Computed values

rev-vdW-DF2 run on atomic Cl adsorbed on Al/Ni-terminated NiAl(110) precovered with 7.5 AlCl per nm², slab area 0.94 × 10⁻¹⁴ cm² per cell (remark: the layer rearranges into a higher form than its reference, and a lower one may exist; an adsorbed state may be short-lived) finished: shortest adsorbate-to-substrate Cl–Al bond distance = 2.40 Å, shortest adsorbate-to-substrate Cl–Ni bond distance = 2.47 Å
r²SCAN+rVV10 run on AlMe2Cl adsorbed on fluorinated α-Al2O3(0001), with 5.1 terminal F and 5.1 bridging F per nm², coverage 0.73 per nm², intact finished: shortest Cl(adsorbate)-Al(surface) bond length = 2.21 Å, shortest Al(adsorbate)-F(surface) bond length = 1.82 Å, largest Al-Cl bond length change upon adsorption = 0.331 Å, largest Al-C bond length change upon adsorption = -0.012 Å